DFT results

| formula | space group | functional | remark | result |
|---|---|---|---|---|
| V2AsO6 | Pc | r2SCAN+U | - | E$_{form}$ -2.1 eV atom⁻¹ |
| BiRh3S6 | P21/c | r2SCAN+rVV10 | - | net magnetization 0.0 Bohr magnetons per atom |
| NaAlTe$_{2}$ | C2/m | HSE06 hybrid DFT | - | computed energy band gap 2.8 eV |
| CsCN | R3m | SCAN | - | V/N 25 A^3/atom |
| Sc3CoPd4SbTe3 | R3m | r2SCAN meta-GGA | - | calculated density 7.21 g/cm³; energy relative to competing phases 187 meV atom⁻¹; cohesive energy 4.34 eV atom⁻¹; density of states at the Fermi energy 0.19 per eV per atom |
| Ca$_{2}$RuO$_{5}$ | C2/c | r2SCAN meta-GGA | the magnetic order is undecided | largest site-resolved magnetic moment 0.98 Bohr magnetons; net magnetization 0.23 T; unsigned degree of spin polarisation at E$_{F}$ 100 %; lowest energy among non-FM spin configurations, referenced to FM 3 meV per magnetic atom |
| Ni$_{2}$SnO$_{5}$ | P2/m | r2SCAN+U+rVV10 | - | computed energy band gap 1.0 eV |
| InTaF6 | R-3 | derived from VASP (r2SCAN) and from the RPA on formation and cohesion (on r2SCAN's orbitals) | - | shift in formation energy E$_{f}$ on going from DFT to RPA 0.16 eV atom⁻¹ |